## C1 O1 Ti2 in Fd-3m, no. 227
r²SCAN results
area-averaged γ of the equilibrium crystal shape (ECS): 1.71 J/m2
flatness of the equilibrium crystal habit: 1
elongation of the equilibrium crystal shape: 1
formation energy at a particle size of 5 nm: -1.804 eV/atom

## Cu3Al2 in Cmcm
r²SCAN results
D_calc: 6.48 g/cc
decomposition energy (negative if stable): 3 meV/atom
E_coh per atom: 4.01 eV/atom
DOS at EF: 0.21 per eV per atom
observed: Cu3Al2 (δ): density = 6.25 g/cm³

## Co6 Pt2 Si1 in Cmcm, no. 63
r²SCAN results
largest local moment: 1.98 μB
saturation magnetisation μ_0M_s: 1.23 T
magnitude of the spin polarisation of the Fermi-level density of states: 53 %

## N4 Sr4 Ta1 in P-1, no. 2
HSE results
computed minimum direct energy gap: 0.66 eV
bandgap calculated with spin–orbit coupling (SOC): 0.40 eV

## (110)-oriented As2 O5 Si1 surface in Cmc2_1, no. 36
r²SCAN results
ionization energy: 6.59 eV

## LiSr7Cu16O24 in Pmm2
r2SCAN+U results
net magnetization: 0.01 μB/atom

## Co3 Ir1 in P6_3/mmc, no. 194
r²SCAN results
incompressibility: 246 GPa

## ThSbF in I41md
r2SCAN+rVV10 results
D_calc: 9.03 g/cc
decomposition energy (negative if stable): 43 meV/atom
E_coh per atom: 5.81 eV/atom
DOS at EF: 0.02 per eV per atom

## (01-12)-oriented Al4 C4 Ca1 Mg1 surface in P-3m1, no. 164, slab: large
the study of adsorption in HSE06+D4 (starting from r2SCAN's structures) results
H adsorption energy (HSE06+D4): -0.04 eV

## Zr4Ge3Si5 in Amm2, (213) surface
r²SCAN results
surface energy: 1.45 J/m2

## Al2VO4 in P-4m2
r2SCAN+U results
incompressibility: 213 GPa

## (310)-oriented Nb1 Ru2 Sc1 surface in F-43m, no. 216
r²SCAN results
work function φ: 3.25 eV

## (001)-oriented As8 Co13 Mn8 surface in I-4m2, no. 119
r²SCAN results
surface energy: 1.57 J/m2

## Ga1 Ge2 Sb2 Te1 Ti3 in P-4m2, no. 115
r²SCAN results
enthalpy of formation: -0.48 eV/atom

## Ir2 Si1 Te3 in P2_1, no. 4
r2SCAN+rVV10 results
computed minimum direct energy gap: 0.71 eV

## ordered Mg0.5Cd0.5GeN2 in Pc, no. 7
HSE06+D3 results
computed energy gap: 3.06 eV

## Be2 Sb1 Zr2 in R-3m, no. 166
r²SCAN results
atomic volume: 17.9 Å3/atom

## (C16H17ONSe)(C16H17O2N) in P1, (11-1) surface
r2SCAN+D4 results
surface energy: 0.11 J/m2

## Mn11 O21 Ta4 in P-3c1, no. 165
r2SCAN+U results
elastic shear modulus: 51 GPa
modulus of elasticity in tension: 139 GPa

## In3 La3 Pt2 Ru1 in P-62m, no. 189
DFT-LDA results
net magnetization: 0.00 μB/atom

## N2 Sc1 Ti1 in P6_3/mmc, no. 194
r²SCAN results
largest local moment: 0.32 μB
saturation magnetisation μ_0M_s: 0.00 T
magnitude of the spin polarisation of the Fermi-level density of states: 0.00 %
energy gain of the FM state over the most stable alternative spin configuration: -5 meV per magnetic atom

## Cs1 Ge4 N3 Sc8 in P4/mmm, no. 123
r²SCAN results
atomic volume: 20.6 Å3/atom

## (001)-oriented Ge1 N7 Sc7 surface in P4/mmm, no. 123
r²SCAN results
work function φ: 3.97 eV

## Ca1 La2 O2 in I4/mmm, no. 139
GGA-PBEsol results
atomic volume: 29.4 Å3/atom